DFT results

La3AsS3 [Pnma, #62] was studied in r2SCAN+rVV10, where its E_form equals -2.2 eV atom⁻¹.
HfO2: the (−111) surface of monoclinic HfO2 with 1 O and 4 H added, structure e0470d was studied in our DFT code (PBEsol), where its relative energy (starting structure = 0) equals -2.60 eV.
SiC: 4H-SiC with 2 Al and 1 C added, and 3 Si removed, in charge state −2, structure f1a69f was studied in our DFT code (PBEsol), where its relative energy (starting structure = 0) equals -0.06 eV.
Ni6Co3S8 [R-3m] was studied in DFT-PBE, where its E_form equals -0.4 eV atom⁻¹.
magnesium-doped GaSb containing 35 mol% AlSb, with a dopant concentration of 10^18.5 cm⁻³, grown at 520 °C and anion share 0.5 was studied in VASP (PBEsol) (remark: in holes, at the solubility limit), where its log10 of the doping limit per cubic centimeter equals 19.44.
BaHgO2 [R-3m, #166] was studied in DFT-r2SCAN, where its density ρ equals 6.44 g/cm3, its formation energy with respect to competing phases equals -171 meV/atom and its cohesive energy (E_coh) equals 3.82 eV atom⁻¹.
B1 lithium chloride was studied in DFT-r2SCAN, where its density ρ equals 2.10 g/cm3 and its formation energy with respect to competing phases equals -2023 meV/atom. Experiment gives it a density of 2.07 g/cm³ (cubic, 298 K).
Li2PbZnO4 [I-4, #82] was studied in r2SCAN+rVV10, where its density ρ equals 6.01 g/cm3, its formation energy with respect to competing phases equals 43 meV/atom and its cohesive energy (E_coh) equals 4.02 eV atom⁻¹.